First-principles data

With DFT (r2SCAN), we obtain for Ru4Cu3LaO12 [Im-3] a theoretical density of 7.37 g/cm^3, a formation energy ΔE_cp relative to the most competing phases of 9 meV/atom, an E_coh per atom of 5.12 eV/atom and a D(E_F) of 0.36 per eV per atom.

Calculations on SbTe2 [P-3m1] with r2SCAN+rVV10 yield a theoretical density of 6.56 g/cm^3, a formation energy ΔE_cp relative to the most competing phases of 64 meV/atom, an E_coh per atom of 2.64 eV/atom and a D(E_F) of 0.68 per eV per atom.

Calculations on AuSb7Te16F48 [P1] with r2SCAN+rVV10 yield a theoretical density of 5.20 g/cm^3, a formation energy ΔE_cp relative to the most competing phases of 134 meV/atom and an E_coh per atom of 3.38 eV/atom.

With DFT (r2SCAN), we obtain for Hf36Ni [P-3m1] (no spin) a theoretical density of 13.11 g/cm^3, an E_coh per atom of 6.28 eV/atom and a D(E_F) of 0.869 per eV per atom.

With r2SCAN+rVV10, we obtain for Au5MnY3 [R-3] a theoretical density of 11.58 g/cm^3, a formation energy ΔE_cp relative to the most competing phases of 19 meV/atom, an E_coh per atom of 4.73 eV/atom and a D(E_F) of 0.55 per eV per atom.

Calculations on ordered Cd0.8Zn0.2Te [R3m] with r2SCAN+rVV10 yield a theoretical density of 5.75 g/cm^3, a formation energy ΔE_cp relative to the most competing phases of 14 meV/atom and an E_coh per atom of 2.46 eV/atom.

Calculations on In4LaBa3 [P4/mmm] with DFT-PBEsol yield a theoretical density of 6.06 g/cm^3, a formation energy ΔE_cp relative to the most competing phases of 54 meV/atom and a D(E_F) of 0.71 per eV per atom.

With DFT (r2SCAN), we obtain for Ir2ScO6 [P-31m] a theoretical density of 8.56 g/cm^3, a formation energy ΔE_cp relative to the most competing phases of 110 meV/atom, an E_coh per atom of 5.52 eV/atom and a D(E_F) of 0.45 per eV per atom.

Calculations on La2SbH3 [P-3m1] with DFT (r2SCAN) yield a theoretical density of 6.01 g/cm^3, a formation energy ΔE_cp relative to the most competing phases of 20 meV/atom and an E_coh per atom of 3.85 eV/atom.

Calculations on AlGaNiO4 [P4122] with DFT (r2SCAN) yield a theoretical density of 5.42 g/cm^3, a formation energy ΔE_cp relative to the most competing phases of -28 meV/atom and an E_coh per atom of 5.52 eV/atom.

With DFT (r2SCAN), we obtain for Hf24Ge15Bi [Imm2] a theoretical density of 12.17 g/cm^3, a formation energy ΔE_cp relative to the most competing phases of 24 meV/atom, an E_coh per atom of 6.04 eV/atom and a D(E_F) of 0.54 per eV per atom.

With DFT (r2SCAN), we obtain for Ag2Zr [I4/mmm] a theoretical density of 8.99 g/cm^3, an E_coh per atom of 3.86 eV/atom and a D(E_F) of 0.287 per eV per atom.

Calculations on Ti3Zr4 [P63/m] with DFT (r2SCAN) yield a theoretical density of 5.79 g/cm^3, a formation energy ΔE_cp relative to the most competing phases of 49 meV/atom, an E_coh per atom of 5.21 eV/atom and a D(E_F) of 0.97 per eV per atom.

Calculations on HgAu3Sr2 [Cm] with r2SCAN+rVV10 yield a theoretical density of 10.74 g/cm^3, a formation energy ΔE_cp relative to the most competing phases of 7 meV/atom, an E_coh per atom of 3.39 eV/atom and a D(E_F) of 0.42 per eV per atom.

With DFT (r2SCAN), we obtain for Ba3YB3O9 [R-3] a theoretical density of 4.88 g/cm^3, a formation energy ΔE_cp relative to the most competing phases of 6 meV/atom and an E_coh per atom of 6.56 eV/atom.

With DFT (r2SCAN), we obtain for GaNd3O6 [Cmc21] a theoretical density of 6.65 g/cm^3 and a formation energy ΔE_cp relative to the most competing phases of -20 meV/atom.

With DFT (r2SCAN), we obtain for RbSr(CO3)F [P-6m2] a theoretical density of 3.60 g/cm^3, a formation energy ΔE_cp relative to the most competing phases of -9 meV/atom and an E_coh per atom of 5.40 eV/atom.

Calculations on WSrN3 [P1] with DFT (r2SCAN) yield a theoretical density of 7.25 g/cm^3, a formation energy ΔE_cp relative to the most competing phases of 53 meV/atom and an E_coh per atom of 5.64 eV/atom.

Calculations on In2AuNi [P-3m1] with r2SCAN+rVV10 yield a theoretical density of 10.41 g/cm^3, a formation energy ΔE_cp relative to the most competing phases of 34 meV/atom, an E_coh per atom of 3.71 eV/atom and a D(E_F) of 0.39 per eV per atom.

With r2SCAN+rVV10, we obtain for Ga3CdSr [I-4m2] a theoretical density of 6.25 g/cm^3, a formation energy ΔE_cp relative to the most competing phases of 12 meV/atom, an E_coh per atom of 2.91 eV/atom and a D(E_F) of 0.23 per eV per atom.

With r2SCAN+U, we obtain for V16Zn15SrO48 [P1] a theoretical density of 5.09 g/cm^3 and a formation energy ΔE_cp relative to the most competing phases of 43 meV/atom.

With DFT (r2SCAN), we obtain for Ni4Y3Si4 [Immm] a theoretical density of 5.61 g/cm^3, a formation energy ΔE_cp relative to the most competing phases of 0 meV/atom, an E_coh per atom of 5.37 eV/atom and a D(E_F) of 0.61 per eV per atom.

Calculations on titanium aluminum carbide 312 (Ti3AlC2) [P63/mmc] with DFT (LDA) yield a theoretical density of 4.44 g/cm^3, a formation energy ΔE_cp relative to the most competing phases of -9 meV/atom and a D(E_F) of 0.29 per eV per atom. When it is measured, the density is 4.2 g/cm³ (312 MAX phase).

Calculations on Ga2GeBr8 [C2/m] with rev-vdW-DF2 yield a theoretical density of 3.98 g/cm^3 and a formation energy ΔE_cp relative to the most competing phases of 11 meV/atom.